First-principles data

Task: estimate the HSE06 result for interstitial silver in CdI2-type HfS2.
Answer: nearest-neighbor Ag-S distance (charge state +1) 2.63 Å